Q: What does LDA give for the (110) surface of IrRhZnGa (space group F-43m) (8.5 Å film) (remark: doubtful: it includes the strain energy of another functional's geometry)?
A: The specific surface energy is 2.19 J/m^2.

Q: What does LDA give for the (110) surface of L10 CoNi (space group P4/mmm) (3.4 Å film) (remark: doubtful: it includes the strain energy of another functional's geometry)?
A: The specific surface energy is 2.92 J/m^2.